crystal  case  method  remark  quadrupole coupling C_Q of ¹¹⁵In [MHz]  field-gradient asymmetry η
amorphous InGaZnO4 with a low mass density of 4.75 g cm⁻³  In atom (bonded to 5 O at 2.07 to 2.17 Å), pristine structure from quench run 5  r²SCAN  such values missed their lab check, which had only other elements; a learned potential made the glass  115  0.34